| Compound | Symmetry | System | Functional | Remark | Result | expt. |
|---|---|---|---|---|---|---|
| BaO6PbTi2 | Pmm2 | +1.5% shear strain between [001] and [010] | DFT-PBEsol | doubtful | conduction-band effective mass 0.69 m_e | - |
| MoWSe6 | P4mm | - | DFT-r2SCAN | doubtful: it includes the strain energy of another functional's geometry | ΔH_f 0.1 eV/atom | - |
| ordered Hf0.75Zr0.25O2 | P-4m2 | - | DFT-HSE06 | - | calculated direct band gap 6.073 eV | - |
| Ge3O8Zr | C222 | on the lattice of ZrTi3O8 | DFT-PBE | - | calculated direct band gap 1.910 eV | - |
| B2CLuNi2 | I4/mmm | +1% biaxial strain in the (110) plane | DFT-PBE | - | V/N 11 Å^3/atom | - |
| kyawthuite (BiSbO4) | C2/c | +3.6% shear strain between [010] and [001] | DFT-PBEsol | - | conduction-band effective mass 0.71 m_e | - |
| O2Sn | P4_2/nmc | - | DFT-PBE | doubtful | calculated energy gap 0.9 eV | O2Sn (rutile, P42/mnm): band gap = 3.59 eV (direct forbidden) |
| AuPd3 | Pm-3m | on the lattice of AuCu3 | PW91 | - | Fermi velocity averaged over the Fermi surface 3.325 10⁵ m/s | - |
| ZrW2Mo | P2/m | +1.5% shear strain between [001] and [010] | DFT (LDA) | - | density of states within about 0.2 eV of the Fermi energy 0.773 states/eV per atom; Fermi velocity averaged over the Fermi surface 5.032 10⁵ m/s | - |
| ordered Mg0.25Zn0.75S | P3m1 | +1.5% biaxial strain in the (0001) plane | PET-OMat-S (machine-learned potential) | without LO-TO splitting | ω_max(Γ) 372 cm-1 | - |
| ordered InGa0.5Al0.5S3 | P-6m2 | - | PBEsol+D3(BJ) | - | calculated direct band gap 0.301 eV | - |
| MgO3Si | C2/m | +1.5% biaxial strain in the (100) plane | DFT (LDA) | - | strain energy 4.619 meV atom⁻¹; direction-averaged in-plane stress σ_ip (positive for tension) 5.255 GPa | - |